Computed values

Task: estimate the RPBE + transition-state theory with a kT/h prefactor result for a C DB with three Si nearest neighbours near the interface of SiO₂/4H-SiC, polar faces (0.8 Å into the 4H-SiC from interface 2, the C face, (000-1), of 4H-SiC against SiO2, total charge 0, reaction: C-H + H2O → C-OH + H2) (remark: one path at one site in one model; the reactants have a lower arrangement; not checked against measurements).
Answer: log10 of the zero-point-corrected forward rate per second (at 125 °C) -59.8 and log10 of the zero-point-corrected forward rate per second (at 400 °C) -29.9